DFT results

Within PBEsol, randomly placed Ti vacancies in Al3Ti in I4/mmm (D022 structure, 12.0 per 100 lattice sites, or 48% of the Ti sites) (remark: many defects may have changed form on relaxing; a cell changed shape, which a film might not allow) is found to have a density of 2.90 g/cm³ and a volume change from the perfect crystal with as many sites (uncertain by 0.5 points or more) of -2.7 %. The [011] step on the (100) surface of titanium(III) nitride (TiN) in #225 ((3 -1 1) vicinal model, 4.5 Å terrace width, non-reconstructed one-layer step, energetically preferred edge termination in PBEsol halfway between the chemical potential limits, 3-coordinate N as its lowest-coordinated atom, nitrogen surplus of 0.5 atoms per edge repeat referenced to crystal and terraces) was studied in RPBE on rescaled PBEsol geometries (remark: the same calculation in r2SCAN+rVV10 missed its lab check), where its step formation energy per period (chemical potentials midway between the pure elements' limits) equals 961 meV, its step formation energy per length (chemical potentials midway between the pure elements' limits) equals 317.5 meV/Å, its step formation energy per period (Ti-rich, at pure Ti's chemical potential) equals 1728 meV and its step formation energy per period (N-rich, at pure N's chemical potential) equals 194 meV. Within r²SCAN+rVV10, Al(110) slab, initially bare, with O surface coverage of 6.7 atoms per square nanometre (surface unit cell of 0.90 nm²) (remark: a rebuilt layer, which a real surface needn't reach; from a provisional projection) is found to have a mean ICOHP of the intact back bonds to Al before the modification (lifted surface Al bonded to 4 O of the added atoms) of -2.28 eV and a mean ICOHP of the intact back bonds to Al after the modification (lifted surface Al bonded to 4 O of the added atoms) of -0.81 eV. Within LDA on r²SCAN+rVV10 geometries, a metal-ferroelectric-metal stack of (001)-oriented P4mm PbTiO<sub>3</sub> and Pt(001) electrodes at zero bias (17 cation planes thick, ending in PbO, fcc Pt strained to fit the film, abrupt single-domain model, with Ca in place of all the outermost cations at its top interface) (remark: not checked against measurements) is found to have an energy difference between the polarities (polarized up minus down) of 0.54 J/m². Within rev-vdW-DF2, CHCHCH adsorbed on Si-terminated CoSi<sub>2</sub>(111) with 16.1 × 10¹⁴ atoms/cm² of predeposited Si (1.12 nm² surface supercell) (remark: this method missed its lab check on clean surfaces) is found to have a formation energy (against CH4(g) and H2(g)) of 3.78 eV and a change in adsorption energy from the clean surface (positive if weaker) of 0.57 eV. F<sub>C</sub>–C<sub>Si</sub> in 4H-carborundum in #186 (energetically preferred configuration in each charge state) was studied in HSE06 (remark: not checked against measurements), where its change in formation energy at a hydrostatic volume change of -1.5% (charge 0) equals -62 meV, its change in formation energy at a hydrostatic volume change of +1.5% (charge 0) equals 52 meV, its change in formation energy at -2% biaxial strain in the (001) plane (charge 0) equals -421 meV, its change in formation energy at +2% biaxial strain in the (001) plane (charge 0) equals 239 meV, its change in formation energy at -1% strain under uniaxial stress along [100] in the most favourable orientation (charge 0) equals -266 meV and its change in formation energy at +1% strain under uniaxial stress along [100] in the most favourable orientation (charge 0) equals -38 meV. HfF<sub>4</sub> on an otherwise clean Mo(110) surface (molecular adsorbate, areal density 0.89 nm⁻²) was studied in vdW-DF2, where its shortest bond from adsorbate Hf to surface Mo equals 2.90 Å. Within ωB97M-V//ωB97X-D3(BJ), the gas-phase dissociation ZrCl2(OEt)⁺ → ZrCl2 + OEt⁺ (rearranged) (remark: not checked against measurements) is found to have a dissociation energy at 0 K of 4.43 eV.